Compound; Case; Functional; Remark; Quadrupole coupling C_Q of ⁶⁷Zn [MHz]
reduced-density amorphous InGaZnO4 (ρ = 5.24 g cm⁻³); Zn atom (bonded to 4 O at 1.93 to 2.00 Å), defect-free, quenched sample 2; LAK on r2SCAN geometries; "such values missed their lab check; a learned potential made the glass"; 26.1
amorphous oxide with a metal composition of In:Ga:Zn = 1:1:4; "Zn atom (bonded to 4 O; 2.81 Å from the defect) at an O vacancy holding one H (charge -1; as H on metal; the missing O was bonded to 4 Zn; nearest metals Zn at 1.9 Å, Zn at 2.1 Å, Zn at 2.1 Å, Zn at 2.8 Å and Zn at 3.0 Å)"; LAK on r2SCAN geometries; "such values missed their lab check; a learned potential made the glass; it may ionize in a larger cell; metals trap two of the electrons, and in HSE06 such forms are almost never as stable as charge +1"; 20.7